Computed values

| Formula | Symmetry | Functional | Onset of direct absorption at 1 per μm [eV] | Calculated onset above band gap [eV] | Onset of direct absorption at 10 per μm [eV] | Direct absorption at 589 nm [per μm] | Efficiency of an ideal solar cell 0.5 μm thick by direct absorption [%] |
|---|---|---|---|---|---|---|---|
| C13H17N3O4 | No. 2 | r2SCAN+rVV10 shifted to the HSE06 gap | 3.28 | 0.04 | 5.20 | 0.00 | 1.0 |
| Ac(OH)2I | No. 11 | r2SCAN+rVV10 shifted to the HSE06 gap | 5.02 | 0.27 | 5.78 | 0.00 | 0.0 |
| ZnFeSiO4·H2O | No. 9 | r2SCAN+U shifted to the HSE06 gap | 4.13 | 1.16 | 5.74 | 0.00 | 0.2 |
| Cs3InS3 (cesium indium sulfide) | No. 12 | r2SCAN+rVV10 shifted to the HSE06 gap | 3.68 | 0.19 | 4.21 | 0.00 | 0.6 |
| C4H10TeS2Br4 | No. 1 | r2SCAN+rVV10 shifted to the HSE06 gap | 2.99 | 0.06 | 3.03 | 0.00 | 4.6 |
| YSBr | Pmmn | r2SCAN+rVV10 shifted to the HSE06 gap | 4.26 | 0.41 | 4.38 | 0.00 | 0.0 |
| FrAs4O6At | No. 191 | r2SCAN shifted to the HSE06 gap+SOC | 3.40 | 0.46 | 3.53 | 0.00 | 1.4 |
| PbCdIn2Br6 (lead cadmium indium bromide) | No. 99 | r2SCAN+rVV10 shifted to the HSE06 gap | 3.43 | 0.43 | 3.65 | 0.00 | 1.3 |
| KB3N2H12 | No. 63 | r2SCAN shifted to the HSE06 gap | 7.32 | 0.60 | 7.66 | 0.00 | 0.0 |
| beryl (Be3Al2Si6O18) | - | r2SCAN shifted to the HSE06 gap | 8.15 | 0.92 | 9.27 | 0.00 | 0.0 |
| Ac3Ga2RhO9 (actinium gallium rhodium oxide) | No. 164 | r2SCAN shifted to the HSE06 gap | 3.44 | 0.23 | 5.44 | 0.00 | 1.5 |
| Ba8CoNb6O24 (barium cobalt niobium oxide) | No. 164 | r2SCAN+U shifted to the HSE06 gap | 3.95 | 0.67 | 4.64 | 0.00 | 0.2 |
| C2H5N4O3PZn | No. 14 | r2SCAN+rVV10 shifted to the HSE06 gap | 6.13 | 0.02 | 6.13 | 0.00 | 0.0 |
| ZnPt(NH3)4(C2O4)2·4H2O | No. 71 | r2SCAN shifted to the HSE06 gap+SOC | 4.57 | 0.18 | 6.54 | 0.00 | 0.0 |
| SrGa2S4 | Fddd | r2SCAN shifted to the HSE06 gap | 4.42 | 0.43 | 4.72 | 0.00 | 0.0 |
| RbKHgO2 (rubidium potassium mercury oxide) | No. 107 | r2SCAN shifted to the HSE06 gap | 4.18 | 0.70 | 4.25 | 0.00 | 0.0 |
| KAl9O14 (potassium aluminum oxide) | No. 14 | r2SCAN shifted to the HSE06 gap | 6.50 | 0.44 | 7.62 | 0.00 | 0.0 |
| trichlorobiphenyl | No. 2 | r2SCAN+rVV10 shifted to the HSE06 gap | 4.19 | 0.27 | 4.25 | 0.00 | 0.0 |
| C17H15NO4 | P1 | r2SCAN+rVV10 shifted to the HSE06 gap | 3.52 | 0.02 | 3.57 | 0.00 | 1.2 |
| RbZnSbBr6 | No. 149 | r2SCAN+rVV10 shifted to the HSE06 gap | 3.72 | 0.00 | 3.83 | 0.00 | 0.5 |
| Mg2FeTaO6 (magnesium iron tantalum oxide) | No. 11 | r2SCAN+U shifted to the HSE06 gap | 3.88 | 0.20 | 3.95 | 0.00 | 0.2 |
| ordered Cs1.5Na0.5ZnH4 | No. 164 | r2SCAN shifted to the HSE06 gap | 5.04 | 0.24 | 5.41 | 0.00 | 0.0 |
| Ba2FeInO5 | Imma | r2SCAN+U shifted to the HSE06 gap | 3.89 | 0.77 | 4.16 | 0.00 | 0.3 |
| BiAsO3 | No. 14 | r2SCAN shifted to the HSE06 gap+SOC | 3.58 | 0.38 | 3.86 | 0.00 | 0.8 |
| UBr4F | No. 87 | r2SCAN+rVV10 shifted to the HSE06 gap | 3.04 | 0.33 | 3.39 | 0.00 | 3.8 |
| Ba2Mn2PO3F7 | No. 14 | r2SCAN+U shifted to the HSE06 gap | 6.30 | 0.96 | 8.62 | 0.00 | 0.0 |
| K4BaGe3O9 | No. 5 | r2SCAN shifted to the HSE06 gap | 5.38 | 0.25 | 6.28 | 0.00 | 0.0 |
| LiAgZn2F6 (lithium silver zinc fluoride) | No. 15 | r2SCAN shifted to the HSE06 gap | 4.76 | 0.77 | 6.89 | 0.00 | 0.0 |
| Tl2SrHgBr6 (thallium strontium mercury bromide) | No. 146 | r2SCAN+rVV10 shifted to the HSE06 gap | 3.38 | 0.15 | 3.47 | 0.00 | 1.7 |
| CsAgTiO3 | C2/c | r2SCAN shifted to the HSE06 gap | 4.48 | 1.21 | 5.05 | 0.00 | 0.1 |
| scheelite zirconium orthogermanate | - | r2SCAN shifted to the HSE06 gap | 6.03 | 0.25 | 6.14 | 0.00 | 0.0 |
| Li2S·5H2O | Cmcm | r2SCAN+rVV10 shifted to the HSE06 gap | 5.43 | 0.07 | 5.96 | 0.00 | 0.0 |